Formula  System  Theory  Remark  Result
baddeleyite-type hafnium oxide  point defect S_O, O sublattice position coordinated by 3 Hf atoms, mean separation 2.08 Å, total spin magnetization 0 μB (charge state +6), 1 μB (charge state +5), metastable state of the +5 defect  r2SCAN meta-GGA  it has rearranged away from the named sites; the same atoms are lower as another defect; one charge is never the lowest (negative U); an unsure charge correction  mass-weighted structural difference ΔQ = (Σ mi ΔR_i²)^½ between charge states +6 and +5 4.09 amu^½ Å; ΔR_max between charge states +6 and +5 0.45 Å
beta-silicon nitride  point defect Oᵢ, μ_tot(q = +1) = 1 μB, μ_tot(q = 0) = 0 μB, q = 0 in a metastable atomic configuration  HSE06 hybrid DFT  -  mass-weighted structural difference ΔQ = (Σ mi ΔR_i²)^½ between charge states +1 and 0 1.32 amu^½ Å; ΔR_max between charge states +1 and 0 0.16 Å